DFT results

CrB4 (chromium tetraboride) in Pnnm, #58, (001) face, slab thickness = 7.1 Å / r²SCAN+rVV10 / net spin moment: 0.15 Bohr magnetons per atom
ordered EuSe1.5S0.5 in Imm2, #44 / SOGGA / net spin moment: 2.00 Bohr magnetons per atom
NbNi8, (100)-oriented film, roughly 11 Å in thickness, a {110} face of the cubic parent, outermost nickel substituted with copper / HSEsol / net spin moment: 0.27 Bohr magnetons per atom
Co3Ni in R-3m, #166, (11-20) face, slab thickness = 6.1 Å / PBEsol / net spin moment: 1.49 Bohr magnetons per atom
ZnMoF6 in C2/m, #12, freestanding sheet, number of layers: 2 / HSE03 / net spin moment: 0.25 Bohr magnetons per atom
VGeO4 in I41md, #109, (110) face, slab thickness = 8.9 Å / HSE06 / net spin moment: 0.17 Bohr magnetons per atom
Ti3Mo2, (0001)-oriented film, roughly 9 Å in thickness, a {111} face of the cubic parent, outermost titanium substituted with vanadium / LDA / net spin moment: 0.00 Bohr magnetons per atom
Cu2Sb-type MnAlGe in P4/nmm, (100) surface, 7.7 Å film / PBEsol / net spin moment: 0.81 Bohr magnetons per atom
VCo4Ni in C2/m / PBEsol (remark: doubtful) / net spin moment: 0.70 Bohr magnetons per atom
TmVO4 (thulium vanadate) in I41/amd, #141, (100) face, slab thickness = 3.5 Å / PBEsol+SOC / net spin moment: 0.30 Bohr magnetons per atom
Cs2CrF6, (110)-oriented film, approximately 13 Å thick, with Br on the outermost F sites / PBEsol / net spin moment: 0.24 Bohr magnetons per atom
Rh3Cu5 in Cmmm / LDA (remark: doubtful) / net spin moment: 0.01 Bohr magnetons per atom
Ag2Cr2TiSe6 in P-31m, #162, (10-11) face, slab thickness = 8.3 Å / PBEsol / net spin moment: 0.55 Bohr magnetons per atom
SrReF6 in Fm-3m / r2SCAN / net spin moment: 0.38 Bohr magnetons per atom
FeCo2 in P-3m1, #164, (11-20) face, slab thickness = 7.9 Å / r2SCAN / net spin moment: 2.24 Bohr magnetons per atom
Sr2FeO3 in Immm / MVS / net spin moment: 0.67 Bohr magnetons per atom
Ca4Co3NiO4 in Fmmm, #69 / HSE06 / net spin moment: 0.25 Bohr magnetons per atom
CoPd5 in Cmmm, #65, (100) face, slab thickness = 7.6 Å / LDA / net spin moment: 0.62 Bohr magnetons per atom
ilmenite-type sodium manganese trichloride, (0001) face, slab thickness = 12.3 Å / PBEsol / net spin moment: 1.00 Bohr magnetons per atom
VNbO4 in Pmma, #51 / LDA / net spin moment: 0.31 Bohr magnetons per atom
PbFCl-type terbium oxychloride / PBEsol+D3 / net spin moment: 2.00 Bohr magnetons per atom
MnAlB in C2/m, #12, (010) face, slab thickness = 5.8 Å / PBEsol / net spin moment: 0.35 Bohr magnetons per atom
Mg4NiO5 in C2/m, #12, (100) face, slab thickness = 12.8 Å / r2SCAN / net spin moment: 0.20 Bohr magnetons per atom
NbVS4 in C2/m, #12 / r²SCAN+D3(BJ) / net spin moment: 0.31 Bohr magnetons per atom